Simulation summary

rhombohedral ordered Mg0.5Zn0.5SnO3 in R3, #146 / HSE06@PBE / calculated VBM–CBM gap 3.51 eV
TiSiC2 in P63mc, Sc substituting for Ti, 1 in 8 / DFT (PBEsol) (remark: doubtful: the moment doesn't fit the electron count, so bands are partly filled on this k-mesh) / total spin moment per cell 0.892 Bohr magnetons / maximum atom-resolved spin moment 0.103 Bohr magnetons
SnCSi6 in P-42m / DFT (PBE) / lattice constant a 5.382 angstrom / length of lattice vector c 5.262 angstrom
trigonal Nb2WCN2 in P3m1, #156, Cl substituting for C, on 1 of 4 sublattice sites / DFT (PBE) / substitution energy 4.07 eV
trigonal Li2F in P-3m1, #164, C substituting for F, on 1 of 9 sublattice sites / DFT (PBE) / DOS near EF (about ±0.4 eV) 0.191 states/eV per atom
tetragonal Ba2WTeO8 in I-4, #82 / DFT (PBEsol) / ε(0) 10.2
rhombohedral BiSbSeTe2 in R3m, #160, two-dimensional crystal, number of layers: 2 / HSE06@PBE (remark: doubtful) / VBM depth below vacuum 5.08 eV
FeCoSi4 in R-3m, (11-20) surface, 5.7 Å film / DFT (PBEsol) (remark: doubtful) / DOS near EF (about ±0.2 eV) 0.556 states/eV per atom
TaNbC2 in P-6m2, (11-20) surface, 5.5 Å film / r2SCAN meta-GGA (remark: doubtful) / workfunction 3.86 eV
In, film with its surfaces parallel to the (0001) planes, approximately 14 Å thick, with Bi on the outermost In sites / DFT-LDA / DOS near EF (about ±0.2 eV) 0.492 states/eV per atom
orthorhombic Co3Fe2Pt in Pmm2, #25 / DFT (PBEsol) / lattice constant a 2.587 angstrom / lattice parameter b 3.483 angstrom / length of lattice vector c 7.728 angstrom / density ρ 11.53 g/cc / mean distance to the closest neighbouring atom 2.453 angstrom / mean Pt–neighbor distance (12 nearest neighbors) 2.608 angstrom
β-tin Si in I41/amd, In substituting for Si, 6.25% In / PBE+D2 (remark: doubtful: it relaxed to a cell whose proportions differ from the given one's by over 8%) / DOS near EF (about ±0.4 eV) 0.285 states/eV per atom
trigonal InGaAlAs3 in P3m1, #156 / DFT-LDA (remark: doubtful: the gap is so narrow that the bands may be inverted) / reciprocal of the direction-averaged inverse hole effective mass 0.062 m_0
B19 TiPt in Pmma, (100) surface, 9.1 Å film / DFT (PBEsol) / calculated VBM–CBM gap 0.00 eV
MnP-type PdGe, (010) surface, t_film = 7.2 Å / DFT (PBEsol) / specific surface energy 1.37 J m-2
HfTiC2 in R-3m, neutral Hf vacancy, 28-atom cell / DFT (PBEsol) / DOS near EF (about ±0.4 eV) 0.283 states/eV per atom
PtNiGeSi in Pmc21, (010) surface, 11.8 Å film / DFT (PBEsol) / specific surface energy 1.98 J m-2
Hf2InC MAX phase in P63/mmc, (10-10) surface, 14.4 Å film / DFT (PBE) / mean distance to the closest neighbouring atom 2.461 angstrom / film thickness t from the outermost nuclear positions 13.42 angstrom / shortest interatomic distance 2.175 angstrom
InGaPSb in P3m1 / DFT (PBE) / DOS near EF (about ±0.2 eV) 0.160 states/eV per atom / avg. Fermi velocity vF 3.417 10⁵ m/s
monoclinic ordered Ga0.5Al0.5Sb in Cm, #8 / DFT (PBE) / DOS near EF (about ±0.2 eV) 0.407 states/eV per atom / avg. Fermi velocity vF 8.917 10⁵ m/s
WSTe in R3m, sheet, 1 layer / PBE+D3(BJ) / formation energy per atom -0.33 eV atom⁻¹
BiTeCl in P63mc, Sb substituting for Te, under +4.5% of biaxial strain in the (0001) plane (on the ordered crystal's own axes), 12.5% Sb / PBE+D4 (remark: doubtful: the moment doesn't fit the electron count, so bands are partly filled on this k-mesh) / total spin moment per cell 0.889 Bohr magnetons / maximum atom-resolved spin moment 0.186 Bohr magnetons
InN, (10-10) surface, t_film = 9.3 Å / r2SCAN meta-GGA / mean distance to the closest neighbouring atom 2.099 angstrom / film thickness t from the outermost nuclear positions 7.182 angstrom / shortest interatomic distance 2.045 angstrom
vacancy-ordered double perovskite Rb2PdCl6 in Fm-3m, #225 / DFT (PBEsol) / ω_max(Γ) of the simulation cell 343.5 cm^-1